{"compound": "Ti₃AuC", "space_group": "Pm3̄m", "system": "neutral Ti vacancy, supercell size: 40 atoms", "method": "r2SCAN+SOC", "density of states within about 0.4 eV of the Fermi level [states/eV per atom]": 0.619}
{"compound": "Ag3In", "space_group": "C2/m", "system": "Pb substituting for In, 1 in 8", "method": "TM", "density of states within about 0.4 eV of the Fermi level [states/eV per atom]": 0.313}